Computed values

LuIn4GaN6 in C2/m; optPBE-vdW; calculated band gap: 0.2 eV